Calculated properties

Crystal, System, Theory, Remark, "Franck–Condon level for the -2 → -1 charge change, measured up from the VBM of monolayer WSe2 [eV]", "E(q = -1, geometry of q = -2) − E(q = -1, relaxed geometry) [eV]", ΔQ (-1/-2) [amu^½ Å]
W_Hf near the interface of monolayer WSe2 capped with amorphous HfO2, "1.8 Å into the amorphous HfO2 from interface 1, at a site bonded to 5 O", HSE06+D3(BJ), one site in one model; one charge is only metastable; includes a wider rearrangement of the stack; not converged with the cell's size; this method missed its lab check, 0.86, 0.90, 3.9